{"formula": "cesium hydride (CsH)", "sg": "P6_3/mmc", "case": "neutral point defect V_H, supercell of 36 atoms", "experiment": "CsH (Fm-3m): band gap = 4.4 eV (at zero pressure)", "xc": "PBEsol+D3(BJ)", "calculated widest band gap in the vicinity of the Fermi level [eV]": 1.478, "calculated occupied-unoccupied gap [eV]": 0.000}
{"formula": "kyanite (Al2SiO5)", "case": "point defect In_Al (site 2 of 4), 1 of 8 replaced", "experiment": "undoped Al2SiO5 (kyanite, P-1): band gap = 9.4 eV (300 K, normal-incidence specular reflectance)", "xc": "TASK", "calculated widest band gap in the vicinity of the Fermi level [eV]": 7.141, "calculated occupied-unoccupied gap [eV]": 7.141}
{"formula": "ordered Sn0.75Ge0.25O2", "sg": "Immm", "xc": "HSE", "calculated widest band gap in the vicinity of the Fermi level [eV]": 2.829, "calculated occupied-unoccupied gap [eV]": 2.829}
{"formula": "KAg2FeV2O8", "sg": "P-3", "case": "neutral vanadium on the silver site, supercell of 42 atoms", "xc": "HISS", "remark": "not the ground state; doubtful", "calculated widest band gap in the vicinity of the Fermi level [eV]": 2.052}
{"formula": "pyrite-type cadmium peroxide", "case": "neutral point defect V_O, supercell of 24 atoms", "xc": "HSE", "calculated widest band gap in the vicinity of the Fermi level [eV]": 2.532, "calculated occupied-unoccupied gap [eV]": 2.532}
{"formula": "Mg3Cd3S2Se4", "sg": "P3m1", "xc": "LAK", "calculated widest band gap in the vicinity of the Fermi level [eV]": 1.897, "calculated occupied-unoccupied gap [eV]": 1.897}
{"formula": "Li2Ta2Se3S", "sg": "P3m1", "case": "P substituting for Se (site 3 of 3), 1 in 12", "xc": "HSE", "remark": "doubtful: the cell isn't fully relaxed", "calculated widest band gap in the vicinity of the Fermi level [eV]": 0.845, "calculated occupied-unoccupied gap [eV]": 0.000}
{"formula": "Cs3Li3Fe3AsS5", "sg": "P-1", "case": "short dopant–dopant distance", "xc": "PBEsol0", "calculated widest band gap in the vicinity of the Fermi level [eV]": 1.293, "calculated occupied-unoccupied gap [eV]": 1.293, "M_tot per cell [Bohr magnetons]": 24, "maximum local spin moment [Bohr magnetons]": 3.548}
{"formula": "cesium rubidium thallium iodide (CsRbTl2I4)", "sg": "P2/m", "xc": "HSE", "calculated widest band gap in the vicinity of the Fermi level [eV]": 3.786, "calculated occupied-unoccupied gap [eV]": 3.786}
{"formula": "ilmenite-type LiNbO3", "sg": "R-3", "case": "Al substituting for Li, 1 in 8", "experiment": "undoped LiNbO3 (R3c): optical gap = 3.8 eV (single crystal, approximate, absorption edge at 330 nm)", "xc": "MS0", "calculated widest band gap in the vicinity of the Fermi level [eV]": 3.493, "calculated occupied-unoccupied gap [eV]": 0.129}
{"formula": "MgSiO3 post-perovskite", "sg": "Cmcm", "case": "Sn substituting for Mg, 1 in 6", "experiment": "undoped MgSiO3 (enstatite, Pbca): band gap = 8.8 eV (300 K, normal-incidence specular reflectance)", "xc": "GGA-PBEsol", "calculated widest band gap in the vicinity of the Fermi level [eV]": 2.253, "calculated occupied-unoccupied gap [eV]": 2.253}
{"formula": "lithium lanthanum iron oxide (LiLa2FeO6)", "sg": "R-3", "case": "point defect Cu_Fe, 1 of 4 replaced", "xc": "HSE", "remark": "not the ground state", "calculated widest band gap in the vicinity of the Fermi level [eV]": 1.729, "calculated occupied-unoccupied gap [eV]": 1.729, "M_tot per cell [Bohr magnetons]": 9, "maximum local spin moment [Bohr magnetons]": 2.787}